SnSi4C (P3m1)
functional: DFT-r2SCAN
energy of formation: 0.48 eV/atom

WMo2S6 (Cm)
functional: GFN1-xTB (tight binding)
volume: 17.3 Å³/atom

PtNiSi2 (Pmn21), -3.6% biaxial strain in the (010) plane, other dimensions held
functional: DFT-PBE
mean distance to the nearest neighbour: 2.316 Å
shortest distance from Ni to its first shell of neighbours: 2.301 Å
longest distance from Ni to its first shell of neighbours: 2.823 Å

B2NAs (P3m1), lattice parameters set to B2NP values
functional: DFT (LDA)
elastic constant C33: 787.1 GPa
elastic constant C44: 149.1 GPa

TaW2SnSe8 (Pmm2)
functional: DFT (LDA)
computed band gap: 0.00 eV

TaNbAsP (Imm2)
functional: DFT-PBEsol
remark: doubtful
mean Fermi velocity: 3.215 10⁵ m/s

SnGe2O6 (C222)
functional: rigid-ion Morse (force field)
volume: 19.2 Å³/atom

Ta2Nb4O15 (Cm)
functional: rSCAN
remark: doubtful: it includes the strain energy of another functional's geometry
energy of formation: -2.84 eV/atom

HgPI (R3m)
functional: PBE+D3(BJ)
density: 6.485 g/cm³
mean distance to the nearest neighbour: 2.531 Å
lattice constant a: 4.404 Å
lattice constant c: 16.40 Å
mean distance from the I site to its first shell of neighbours: 2.517 Å

MnFe2Ni3 (Pmma), -0.75% uniaxial deformation along [001]
functional: DFT-PBE
net moment: 1.71 μB/atom

monoclinic Ag2CO3, -0.8% uniaxial deformation along [010]
functional: WC
remark: doubtful
hole mass (harmonic mean over directions): 1.162 m_e

TiSnS3Se (P3m1)
functional: MACE-MPA-0+D3(BJ) (machine-learned potential)
bulk modulus: 34 GPa

InGaAl2Sb4 (Pmm2)
functional: DFT-PBEsol
lowest optical phonon at the zone centre (negative if imaginary): 41.90 cm⁻¹

Sn4Ge3Si3 (Imm2), -1.5% uniaxial strain along [001]
functional: DFT-PBE
lattice constant a: 4.264 Å
lattice constant b: 4.286 Å
lattice constant c: 29.87 Å
density: 4.727 g/cm³
mean distance to the nearest neighbour: 2.563 Å
shortest distance from Si to its first shell of neighbours: 2.495 Å

W2S3Se (P-6m2), ordered P-6m2 structure with 15% unlike-atom pairs
functional: GFN1-xTB (tight binding)
computed band gap: 1.41 eV

BaSrTi2O6 (Pm), under an applied pressure of 2 GPa
functional: PET-OMAD-S (machine-learned potential)
volume: 12.1 Å³/atom